CsRb2YNb2O8 [P-3m1], (0001) surface
functional: r2SCAN
ionisation energy: 6.19 eV

Tl2Ge2O7 [C2/m], (001) surface
functional: r2SCAN
ionisation energy: 7.16 eV

NaLiSrSiO4 [I-4], (100) surface
functional: r2SCAN
ionisation energy: 4.97 eV

Cd3GeO5 [P4/nmm], (101) surface
functional: r2SCAN
ionisation energy: 6.22 eV